Calculated properties

compound	space group	case	theory	result
tetragonal WCoCuAl	P4mm	-	DFT-LDA	electronic density of states near the Fermi level (within about 0.2 eV) 0.574 states/eV per atom; Fermi-surface average of v_F 3.575 10⁵ m/s
orthorhombic ordered W₀.₅Mo₀.₅S₂	Pmmn	sheet, 1L nanosheet	HSE06@PBE	E_vac − E_VBM 5.99 eV